DFT results

formula; space group; system; theory; remark; result; lab value
monoclinic NaTl3Cu4Te2O12; C2/m, No. 12; point defect Sb_{Cu}, 1 of 8 replaced; DFT (PBEsol); not the ground state; "M_tot per cell 6 μB; maximum spin magnetic moment on a single atom 0.541 μB"; -
monoclinic Cd2Hg8S5Se5; Cm, No. 8; point defect Sb_{Se} (site 2 of 5), doped with 10% antimony; HSE06 hybrid DFT; -; "theoretical HOMO-LUMO energy gap ΔEHL 0.000 eV; M_tot per cell 1 μB; maximum spin magnetic moment on a single atom 0.366 μB"; -
UOs2; P63/mmc; -; optPBE-vdW; -; density of states within about 0.4 eV of the Fermi energy 1.817 states/eV per atom; -
KO2Cl; Cmcm; Te substituting for Cl, 1 in 8; optB86b-vdW; -; "M_tot per cell 1 μB; maximum spin magnetic moment on a single atom 0.272 μB"; -
MoPt5Cu4; P4/mmm; (101) surface, 10.9 Å film; r2SCAN+D3(BJ)+SOC; -; theoretical Eg 0.00 eV; -
trigonal SrSnTeO6 (11-20) surface; P312, No. 149; 10.7 Å thick film; HISS+SOC; -; theoretical direct gap Eg,dir 4.397 eV; -
trigonal La-Ir-Pt-Sn compound La3Ir2PtSn3; P31m, No. 157; -; r2SCAN+SOC; -; density of states within about 0.4 eV of the Fermi energy 0.449 states/eV per atom; -
orthorhombic RbI3 (rubidium triiodide); Pnma, No. 62; -; PET-OMat-S (machine-learned potential); -; formation energy per atom -0.94 eV/atom; formation enthalpy = -345 kJ/mol (orthorhombic)
double perovskite Sr2AlTaO6; Fm-3m; -; r2SCAN meta-GGA; -; "theoretical maximum bandgap in the neighbourhood of the Fermi energy 4.113 eV; theoretical HOMO-LUMO energy gap ΔEHL 4.113 eV"; -
rhombohedral NaSr3Be3B3O9F4; R3m, No. 160; point defect V_{B}^0, cell size N_atoms = 46; DFT (PBEsol); doubtful: the run may have ended in a false, metastable or unconverged electronic or spin state; M_tot per cell 3 μB; -
tetragonal Zr-Ti-Ga compound Zr2TiGa2 (101) surface; P4/mbm, No. 127; 5.0 Å thick film; HSE06 hybrid DFT; doubtful: it includes the strain energy of another functional's geometry; surface energy σ 2.08 J m-2; -
Cu4AlGa3Te8; C2; -; SevenNet-0 (machine-learned potential); -; "polycrystalline transverse sound velocity 1.689 km s⁻¹; Debye temperature from elastic constants 186.1 K"; -